clean (110) facet of Mo, reaction [C4H9S]* + Si(NCO)4 → NCO* + [C4H9S]Si(NCO)3 at a full inhibitor layer of butanethiol (bound by BuSH → C4H9S* + ½ H2; 5.9 per nm²), surface cell area 1.54 nm² by r²SCAN+rVV10 => transition-state Si–S distance (reacting atoms) 2.87 Å, transition-state Si–N distance (reacting atoms) 1.80 Å, transition-state N–Mo distance (reacting atoms) 2.16 Å